First-principles data

1T-SiTe2 was studied in MS-PBEl, where its mean magnitude of the group velocity on the Fermi surface equals 5.281 10⁵ m/s.
Within MS-B86bl, WV [Fd-3m] (remark: doubtful) is found to have a mean magnitude of the group velocity on the Fermi surface of 5.073 10⁵ m/s.
ordered Ba0.5Sr0.5 [P63/mmc] was studied in HSE (remark: doubtful), where its mean magnitude of the group velocity on the Fermi surface equals 2.597 10⁵ m/s.
Within HISS, AgIn2Sn [Cm] is found to have a mean magnitude of the group velocity on the Fermi surface of 9.862 10⁵ m/s.
AlIr2Zn [P4/mmm] was studied in r2SCAN-L (remark: doubtful), where its mean magnitude of the group velocity on the Fermi surface equals 9.967 10⁵ m/s.
Pd2Ta [Immm] (+1.2% biaxial strain parallel to (001)) was studied in DFT-LDA, where its mean magnitude of the group velocity on the Fermi surface equals 5.353 10⁵ m/s, its E_strain equals 5.506 meV atom⁻¹ and its average in-plane stress (tensile positive) equals 4.977 GPa.
ScTiNbAu [P4mm] was studied in AM05 (remark: doubtful), where its mean magnitude of the group velocity on the Fermi surface equals 2.932 10⁵ m/s.
Within LDA+SOC, C2HfNb [R-3m] (+3% biaxial strain parallel to (11-20)) is found to have a mean magnitude of the group velocity on the Fermi surface of 5.880 10⁵ m/s.
dhcp Pd was studied in BEEF-vdW, where its mean magnitude of the group velocity on the Fermi surface equals 2.110 10⁵ m/s and its E − E_fcc equals 12.83 meV atom⁻¹.
Within r2SCAN+rVV10, PtCuAl2 [P-6m2] (remark: doubtful) is found to have a mean magnitude of the group velocity on the Fermi surface of 7.066 10⁵ m/s.
AlGa2 [P4/mmm] was studied in HSE, where its mean magnitude of the group velocity on the Fermi surface equals 12.13 10⁵ m/s.
AlNiSc2 [P4/mmm] (at the lattice parameters of Sc2NiIn) was studied in HSE (remark: doubtful), where its mean magnitude of the group velocity on the Fermi surface equals 5.440 10⁵ m/s.